First-principles data

formula & symmetry & system & theory & remark & highest zone-center phonon [cm-1] \\
\hline
WPd2 & Immm & - & PBEsol & without LO-TO splitting & 227 \\
TiPtSi & No. 216 & - & PBEsol & without LO-TO splitting & 295 \\
SrAg2S2 & I41/amd & +1% uniaxial strain along [110] & PET-OMat-S (machine-learned potential) & without LO-TO splitting & 330 \\
ordered K$_{0.4}$Li$_{0.6}$I & No. 12 & +1.8% [001]/[010] shear strain & PBEsol & without LO-TO splitting & 317 \\